Simulation summary

We ran rev-vdW-DF2 on Lu_Mo in C11b molybdenum digermanide (1 in 9) (remark: doubtful: it includes the strain energy of another functional's geometry) and found that its substitution energy is -0.35 eV.